Simulation summary

| crystal | symmetry | case | method | remark | result |
|---|---|---|---|---|---|
| Zr2TiSn2Se10 | P3m1 | - | r²SCAN+D3(BJ) | - | E_f -1.05 eV per atom |
| ordered AlP₀.₅As₀.₅ | P4/mmm, No. 123 | - | rVV10 | - | density of states N(E) averaged over approximately EF ± 0.2 eV 0.362 states/eV per atom; average Fermi velocity 5.433 10⁵ m/s |
| Al₂SeSCl₂ | Pm, No. 6 | uniaxial [010] strain of -2.4% | rev-vdW-DF2 | doubtful | me* 0.29 m_0 |
| Al2B3N3P2 | I-4m2 | - | PBEsol | - | volume 9.8 Å³/atom |
| Pd₃Ni₅ | Cmmm, No. 65 | - | EAM (force field) | - | volume 12.6 Å³/atom |
| ordered Hf₀.₄Zr₀.₄Ti₀.₂O₂ | R3m, No. 160 | - | PBEsol | - | me* 3.03 m_0 |
| Hf₂CSe MAX phase | - | under biaxial strain of +1.6% in the (0001) plane | rev-vdW-DF2 | - | density of states N(E) averaged over approximately EF ± 0.2 eV 0.182 states/eV per atom |
| Tl₈Al | I4/mmm, No. 139 | - | mBEEF | - | volume 28.8 Å³/atom |
| LaCr4Se8 | R-3m | spins ferromagnetic | PBEsol | - | E_f -0.72 eV per atom |
| Li2CdSiS3Te | Cm | - | HSE06 | - | avg. NN distance at the Li site (4 neighbors) 2.504 Å |
| Pt₁₀PbGe | Pmmm, No. 47 | constrained to the Pt₁₀SnPb lattice | HSE06 | - | density of states N(E) averaged over approximately EF ± 0.4 eV 0.578 states/eV per atom |
| YGa₃ | Pm-3m, No. 221 | constrained to the YPt₃ lattice | PBEsol | - | lowest zone-center optical phonon frequency (negative if imaginary) 120.3 cm-1 |